When Ga2Ni4ZrLa [P-6m2] is calculated with HSEsol, the electronic density of states near the Fermi level (within about 0.4 eV) is 0.513 states/eV per atom.
When a neutral La interstitial in Sn6Ta6La [P6/mmm] (26-atom cell) is calculated with r2SCAN, the largest displacement magnitude among host-lattice atoms is 1.100 Å.